First-principles data

r2SCAN+rVV10//rev-vdW-DF2 predicts that the Me-amd/Cu(111) adlayer system (1.41 nm² cell, Me-amd: N,N'-dimethylacetamidinate) (remark: not checked against measurements) has an E_f/adsorbate (mean) at 0.7 per nm², gas references CH₄, NH₃ and H₂ of 4.02 eV, an E_f/adsorbate (mean) at 1.4 per nm², gas references CH₄, NH₃ and H₂ of 4.03 eV, an E_f/adsorbate (mean) at 2.1 per nm², gas references CH₄, NH₃ and H₂ of 4.04 eV, an E_f/adsorbate (mean) at 2.8 per nm², gas references CH₄, NH₃ and H₂ of 4.06 eV, an E_f/adsorbate (mean) at 3.5 per nm², gas references CH₄, NH₃ and H₂ of 4.19 eV and an E_f/adsorbate (mean) at 4.3 per nm², gas references CH₄, NH₃ and H₂ of 4.58 eV.
r2SCAN+rVV10 gives one Na atom on free-standing pristine monolayer 1H-WS2 (at the transition state for passing through) a magnitude of z relative to the sheet midplane of 0.00 Å, a Na Bader charge of 0.77 e, a Na magnetic moment (Hirshfeld) of 0.01 μ_B, a total spin moment of the cell of 1 μ_B, a r_min(Na–W) of 2.27 Å and a r_min(Na–S) of 2.34 Å.
HSE06 on r2SCAN+rVV10 geometries gives tetragonal (P42/nmc) Hf0.5Zr0.5O2 with La on 12.5% of the cation sites and compensating vacancies on 3.12% of the O sites (clamped to the polar phase's (111) plane at -2% biaxial strain, in its own lowest orientation, one quasi-random Hf14Zr14La4O62 cell) (remark: not checked against measurements; the tetragonal cell is distorted, and is tetragonal only on average) a calculated electronic band gap (counting any defect levels) of 5.38 eV.
transition-state theory on rev-vdW-DF2//r2SCAN+rVV10 predicts that the etch step (*Ge)2SiCl2 → the surface without it + SiCl2(g) (SiCl2 leaving; once the site has reacted with 1 Cl2; Ge in place of two of the site's Si neighbours) on Si(100)-(2×1) slab fully Cl-capped at the dimers, one Cl per dimer atom (surface unit cell of 1.18 nm²) (remark: r2SCAN+rVV10 missed its lab check on barriers; a lower path may exist; includes the strain of a crowded layer) has a log10 of the first-order rate constant k (s⁻¹) for crossing the barrier at 25 °C of 2.4, a log10 of the first-order rate constant k (s⁻¹) for crossing the barrier at 250 °C of 7.5 and a log10 of the first-order rate constant k (s⁻¹) for crossing the barrier at 600 °C of 10.2.
HSE06 ΔSCF on r2SCAN+rVV10 geometries predicts that an N atom (in C2H8NSi; bonded to H, C and Si; accepting an H bond from O, donating an H bond to O) of the adsorbed product of the step O-SiH2(NEt2)* → O-SiH2(NHEt)* + CH2=CH2 (earlier: SiH2(NEt2)2 binds at O-H and loses NEt2 as HNEt2) on α-cristobalite SiO₂(101) surface with 4.9 single silanol groups per nm² (coverage 0.61 × 10¹⁴ cm⁻²) (remark: not checked against measurements; the product may have lower forms) has a core-level N 1s binding-energy shift (relative to N bonded to 2 C and Si in gaseous SiH2(NEt2)2) of 0.84 eV.
r2SCAN gives an In-on-B substitution in cubic BAs (charge state q = 0) a distance between In and its 4 nearest As neighbours of 2.42 Å and a radial force constant k_r between In and each of its 4 nearest As neighbours of 12.7 eV/Å².
r2SCAN+rVV10 gives N-doped m-HfO₂ (P21/c), 6.25% of anion sites substituted, with 3.12% compensating O vacancies (fully relaxed Hf₃₂O₅₈N₄ supercell) a lattice angle β of 99.5 deg and a volume per cation of 34.47 Å3.
PBEsol on r2SCAN geometries predicts that slip by [100] on (001) in NiSi2 [Fm-3m] (between atomic planes 1.31 Å apart, under 3% compressive strain along the plane's normal, counting the work against that constant stress) (remark: not checked against measurements) has a γ_us (normal relaxation only) of 1729 mJ/m².
PBEsol predicts that a Σ19 (116)[11̄0] symmetric tilt bicrystal of bcc Mo with F at the grain boundary (1.63 solutes per nm² of boundary) (remark: the same calculation in r2SCAN missed its lab check) has a segregation energy at the most stable site, relative to the most stable site in bulk Mo (negative = bound) of -3.07 eV.
LAK on r2SCAN geometries gives a Ga atom (bonded to 4 O; 3.88 Å from the defect) at an O vacancy (charge +2; the missing O was bonded to 1 In and 2 Zn; nearest metals Zn at 1.9 Å, Zn at 2.3 Å, In at 2.4 Å, Zn at 3.3 Å and In at 3.3 Å) in amorphous InGaZnO4 (cooled at 270 K/ps) (remark: such values missed their lab check; a learned potential made the glass) a ⁷¹Ga quadrupole coupling C_Q (eQV_zz/h) of 19.9 MHz.
transition-state theory on r2SCAN+rVV10 gives the reaction N-AlMe(OiPr)* + NH3 → N-Al(NH2)(OiPr)* + CH4 (co-reactant's ligand exchange; following N-H* + AlMe2(OiPr) → N-AlMe(OiPr)* + CH4; the grafted Al is bonded to one N and two NH2 of the surface) on β-Si₃N₄(0001) terminated with 6.0 NH₂ and 6.0 NH groups per nm² (surface cell area 1.50 nm²) (remark: this method missed its lab check on barriers; a lower path may exist) a lg(k/s⁻¹), adsorbed state → TS, at 300 °C of 3.7 and a lg(k/s⁻¹), adsorbed state → TS, at 400 °C of 5.1.
rev-vdW-DF2 predicts that AlH3F adsorbed on Al-terminated Al3Ti(110) (remark: some starts fell apart, so it may be short-lived) has a net QTAIM charge on the adsorbate of -1.56 e, an adsorbate-induced work function change, one adsorbate per 1.4 nm² of 0.20 eV and a top harmonic vibrational frequency of the adsorbed species of 1874 1/cm.
r2SCAN+rVV10//rev-vdW-DF2 gives PH₂* dissociation to PH* + H* on the NiAl(110) surface exposing both Al and Ni (remark: not checked against measurements) a surface reaction energy ΔE, each adsorbate in its own cell of -0.68 eV.
rev-vdW-DF2 predicts that the transition state for O diffusion into Al-terminated Al₃Ta(110) (O coverage 1.4 × 10¹⁴ cm⁻², lowest-energy adsorption site ↔ lowest-energy subsurface site no deeper than 2.15 Å) has a max. host atom displacement of 0.67 Å and a host-lattice strain energy of 1.12 eV.
ωB97M-V/SMD//B3LYP-D4 with 12 explicit outer waters gives the neutral complex [MoF₆(H₂O)] in water (capped trigonal prismatic, singlet) a total intrinsic atomic orbital (IAO) charge on the outer waters of 0.23 e.
r2SCAN predicts that an O atom (bonded to 1 In, 1 Ga and 1 Zn; 3.22 Å from the defect) at interstitial H (charge -1; as H on metal; nearest metals Ga at 1.6 Å, Ga at 2.4 Å, Ga at 2.7 Å, Ga at 2.8 Å and Zn at 3.4 Å) in amorphous In-Ga-Zn oxide (In:Ga:Zn = 1:2:1) (remark: not checked against measurements; a learned potential made the glass; usually not the lowest form at this charge; without the cell's charged background, about 0.2 eV higher per unit of positive charge; with the core hole its sign may differ) has an initial-state chemical shift of the O 1s binding energy from its mean in the defect-free film of -0.23 eV and an initial-state O 1s core-level binding energy shift relative to the same atom in the defect-free structure of 0.06 eV.